Computed values

[PBE0-D3(BJ)//ωB97X-D3(BJ)] gas-phase dissociative electron attachment e⁻ + Se(iPr) → Se + iPr⁻ (remark: not checked against measurements): thermochemical threshold energy at 0 K = 2.94 eV
[r2SCAN with half a core hole] amorphous InGaZnO4 of low density (4.75 g/cm³), O atom (neighbours Zn at 1.85 Å (which has 3 O), Ga at 1.90 Å (4 O), In at 2.12 Å (3 O); 2.68 Å from the defect) at an O vacancy (charge 0; the missing O was bonded to 2 In and 1 Zn; nearest metals In at 2.1 Å, In at 2.2 Å, Zn at 2.5 Å, Zn at 2.8 Å and Zn at 3.6 Å), 1 eV broadening, energy scale calibrated to ZnO's measured peak (remark: such values missed their lab check; a learned potential made the glass): onset of the O K-edge absorption (where the cross-section reaches 0.25 Mb) = 531.45 eV, centroid of the O K-edge absorption (over 528 to 548 eV) = 538.74 eV, peak energy of the O K-edge absorption (1st of 3 peaks) = 535.0 eV, peak energy of the O K-edge absorption (2nd of 3 peaks) = 541.1 eV, peak energy of the O K-edge absorption (3rd of 3 peaks) = 547.1 eV
[r2SCAN+rVV10//rev-vdW-DF2] MoBr2(ads) → MoBr(ads) + Br(ads) on Si-terminated tetragonal MoSi2(112) (remark: the same calculation in rev-vdW-DF2 missed its lab check): activation barrier from the adsorbed reactant = 0.64 eV
[harmonic transition-state theory on optB88-vdW//rev-vdW-DF2] the reaction Al(CH3CH(CH2)CH3)3Cl* + Rh(CO)2* → Al(CH3CH(CH2)CH3)2Cl* + Rh(CH3CH(CH2)CH3)(CO)2* on Al/Rh-terminated RhAl(110) (remark: the same calculation in rev-vdW-DF2 missed its lab check on barriers): log10 of the forward rate constant in s⁻¹ (200 °C, per site at unit coverages) = 5.3, log10 of the forward rate constant in s⁻¹ (300 °C, per site at unit coverages) = 6.5, log10 of the forward rate constant in s⁻¹ (400 °C, per site at unit coverages) = 7.4
[r2SCAN-D4/SMD//B3LYP-D4] the aqueous reaction HCl + Ti(OH)3(OTiF3) → TiF3Cl + Ti(OH)4, undissociated molecules at 1 mol/L in pure water, no explicit solvent (remark: checked against only a few measurements): Gibbs energy of reaction at 25 °C = 10.8 kJ/mol
[RPBE-D3//r2SCAN+rVV10] H2 adsorbed on fluorinated β-Ga2O3(010), with 2.9 terminal F and 8.7 bridging F per nm², coverage 0.73 per nm², intact (remark: not checked against measurements; the surface is metastable, as it has a lower form): adsorption energy (negative if bound) = -0.12 eV
[DFT-PBEsol] Mn at the Σ7(111) twist GB in fcc Cu, one solute atom per 1.16 nm² (remark: the same calculation in r2SCAN missed its lab check): segregation energy from a substitutional site in bulk Cu (negative if bound) (most stable site) = -0.01 eV
[DFT-PBEsol] cubic RuAl (Pm-3m, no. 221), chlorine atoms randomly occupying ruthenium lattice sites, 11.8 per 100 lattice sites, or 24% of the Ru sites (remark: the lattice partly rebuilt itself on relaxing): shortest distance from Cl to the nearest Cl = 2.77 Å, shortest distance from Cl to the nearest Ru = 2.35 Å, shortest distance from Cl to the nearest Al = 2.23 Å, shortest distance from Ru to the nearest Ru = 2.82 Å, shortest distance from Ru to the nearest Al = 2.36 Å, shortest distance from Al to the nearest Al = 2.50 Å
[scalar-relativistic r2SCAN] an isolated pair of neutral N and Fe atoms, lowest electronic state found, relative to the separate atoms (remark: not checked against measurements): interaction energy (0.4 Å apart) = 746.3 eV, interaction energy (0.45 Å apart) = 537.7 eV, interaction energy (0.5 Å apart) = 385.7 eV, interaction energy (0.6 Å apart) = 195.1 eV, interaction energy (0.7 Å apart) = 100.6 eV, interaction energy (0.8 Å apart) = 53.15 eV
[DFT-r2SCAN] tetragonal Al4Ca (I4/mmm, no. 139), Al-site vacancy (V_Al) (remark: not checked against measurements): migration volume (along c) = -7.9 Å³, Vineyard attempt frequency (along c) = 46 THz, magnitude of the saddle's imaginary frequency (along c) = 4.2 THz
[DFT-r2SCAN] amorphous In-Ga mixed oxide with a molar In-to-Ga ratio of 1:2, In atom (bonded to 5 O; 2.94 Å from the defect) at interstitial H (charge +1; as a hydroxyl; nearest metals Ga at 2.5 Å, Ga at 2.6 Å, In at 2.7 Å, Ga at 2.7 Å and In at 2.9 Å) (remark: such values missed their lab check, which had only other elements; a learned potential made the glass; includes a lasting rearrangement of the glass): quadrupole coupling C_Q of ¹¹⁵In = -153 MHz, field-gradient asymmetry η = 0.33
[RPBE] Mo (Im-3m), Sn on Mo's site (remark: the same calculation in PBEsol missed its lab check): relaxation volume = 4.3 Å³, slope of the formation energy with tensile biaxial strain in the (110) plane = -75 meV/%, slope of the formation energy with tensile strain under uniaxial stress along [100] = -33 meV/%